## elementary step IrF6* → IrF5* + F* on F-covered Ir(211) with 11.0 preadsorbed F atoms per nm², slab area 1.09 × 10⁻¹⁴ cm² per cell
rev-vdW-DF2 results
remark: the barrier may be too high, as the path starts above the reactants' lowest state; the layer rearranges into a higher form than its reference, and a lower one may exist; a lower path, on which other bonds change too, may exist
Ir-F distance in the transition state (breaking bond): 2.73 Å
magnitude of the transition state's imaginary frequency (rigid slab): 120 cm-1
net Bader charge on the adsorbate in the transition state: -0.93 e
zero-point correction to the forward barrier: -0.02 eV